{"formula": "pyrochlore Ti₂Lu₂O₇(100) slab", "sg": "Fd-3m", "xc": "r2SCAN", "surface energy per unit area [J/m2]": 1.59}